{"compound": "O4 Sc1 Ta1", "space_group": "Pc", "method": "PBEsol", "average distance from Sc to its 7 nearest neighbors [angstrom]": 2.144}